Computed values

- tetragonal HfSiO4 (101) on a hexagonal Co (0001) substrate: r2SCAN+rVV10 (remark: an idealized interface; this method failed its lab check) inverse interfacial capacitance density in the optical limit 0.4 m²/F, extra SiO₂-equivalent thickness with electronic screening only 0.1 Å